Compound & System & Functional & Remark & Result \\
\hline
single F-for-Mo substitution 1.5 Å under the terminating Si plane of Mo$_3$Si(110) & F relaxes off the site & rev-vdW-DF2 & this method missed its lab check on pure metals; metastable, as the impurity lies lower away from the site & F_Mo defect formation energy with chemical potentials fixed by gas-phase HF minus ½ H$_2$ for F and the elemental solid for Mo 2.02 eV; E$_{seg}$ (vs. equivalent site 4.1 Å deep, negative when this site is preferred) -1.21 eV \\
single In impurity on a subsurface Co site 1.9 Å deep in ferromagnetic Co(0001) & - & r2SCAN+rVV10 on rescaled rev-vdW-DF2 geometries & the same calculation in rev-vdW-DF2 missed its lab check on pure metals & ΔE for host + InH$_3$(g) → host with In replacing one Co + 3/2 H$_2$(g) + Co(s, ferromagnetic) -0.55 eV; E$_{seg}$ (vs. equivalent site 4.0 Å deep, negative when this site is preferred) 0.21 eV \\
bare Ru(0001) & reaction Ru(EtCp)2 → C14H17Ru* + H* (by C-H scission; Ru(EtCp)2 = bis(ethylcyclopentadienyl)ruthenium) at a full inhibitor layer of N,N-dimethylaniline (bound by PhNMe2 → C8H10N* + ½ H2; 1.9 per nm²), 1.57 nm² cell, gas at 10 Pa & transition-state theory on r2SCAN+rVV10 & not checked against measurements; assumes that the H is carried off; with estimated vibrations & log10 of the net turnover frequency in s⁻¹ at 150 °C, neglecting competing reactions -7.1; log10 of the net turnover frequency in s⁻¹ at 250 °C, neglecting competing reactions -6.1; log10 of the net turnover frequency in s⁻¹ at 350 °C, neglecting competing reactions -5.3 \\
amorphous SiO2 with 4.1 OH per nm² & reaction O-[C5H15N2Si]* + Ru(EtCp)2 → O-Ru(EtCp)* + [C5H15N2Si]EtCp (Ru(EtCp)2 = bis(ethylcyclopentadienyl)ruthenium) at a full inhibitor layer of tris(dimethylamino)(methyl)silane (bound by SiMe(NMe2)3 + H* → SiC5H15N2* + C2H7N; 1.4 per nm²), less one molecule per cell,, 1.45 nm² cell & HSE06-D3(BJ)//r2SCAN+rVV10 & not checked against measurements; from a constrained structure, not a true saddle; one patch of a glass that a learned potential made; the slab has a lower form & E$_{TS}$ − E(separated reactants) 4.29 eV; activation energy from the adsorbed state 5.54 eV \\